DFT results

At the r2SCAN+D3(BJ)-ATM level, AgSbS₂ [Pnma] shows a mean electron mass of 0.36 electron masses.

At the PBEsol level, Ca4Sn2SeS7 [Pm] shows an energy of formation of -1.4 eV per atom.